Computed values

According to r²SCAN (Freysoldt), 3-fold VO beside the dopant in Sr-doped HfO2 (4 nm) on SiO2 (3.5 nm) has a BE of 1.87 eV, a memory window of 3.02 V, a log10 of the retention time in seconds of 6.97 and a log₁₀ of the erasing time in s of -2.60.